DFT results

B13N2 in R-3m by DFT-r2SCAN -> ΔEf -0.23 eV atom⁻¹
Cr10FeCo in I4/mmm by SevenNet-0 (machine-learned potential) -> ΔEf 0.01 eV atom⁻¹
SrYAgSe3 in Cmcm by MACE-MPA-0 (machine-learned potential) -> ΔEf -1.52 eV atom⁻¹
GeSb2Se4 in I-4m2 by r²SCAN+SOC (remark: doubtful: it includes the strain energy of another functional's geometry) -> ΔEf -0.14 eV atom⁻¹
Ge8Bi2AsP3 in Pm by DFT-r2SCAN -> ΔEf 0.25 eV atom⁻¹
Nb4WB6 in Cmmm by RPA@PBEsol (remark: doubtful: it includes the strain energy of another functional's geometry) -> ΔEf -0.67 eV atom⁻¹
Pb7SnS6Se2 in C2/m by PET-OMAD-S (machine-learned potential) -> ΔEf -0.53 eV atom⁻¹
PtCuGaAl in F-43m by N12 -> ΔEf -0.52 eV atom⁻¹